Simulation summary

rev-vdW-DF2 gives VZr2SSe5 (Cm) a density of states N(E) averaged over approximately EF ± 0.2 eV of 0.527 states/eV per atom, a spin polarization around the Fermi energy of 79.07 % and a largest local spin magnetic moment μ_spin of 1.112 Bohr magnetons.